{"compound": "SnSiN2", "space_group": "Ima2", "method": "DFT-r2SCAN", "longest N–X distance (X = first-shell neighbor) [Å]": 1.792}
{"compound": "C₇H₃ClN₂O₂", "space_group": "P1̄", "system": "external pressure of 6 GPa", "method": "r2SCAN+D3(BJ)", "longest N–X distance (X = first-shell neighbor) [Å]": 1.224, "ΔV/V [%]": -20.55}
{"compound": "YTaN₂O", "space_group": "Pmc2₁", "system": "external pressure of 10 GPa", "method": "DFT-HSE06", "longest N–X distance (X = first-shell neighbor) [Å]": 2.004, "ΔV/V [%]": -8.221}
{"compound": "C₁₀H₆Tl₂F₄N₄", "space_group": "C2/m", "system": "external pressure of 3 GPa", "method": "r2SCAN+D3(BJ)", "longest N–X distance (X = first-shell neighbor) [Å]": 1.355, "ΔV/V [%]": -13.18}